Simulation summary

Within the study of adsorption in BEEF-vdW (on RPBE's structures), the (01-12) surface of ZrTa2C3 [P-3m1] (slab: large) is found to have a BEEF-vdW uncertainty in the adsorption energy of CO of 0.13 eV.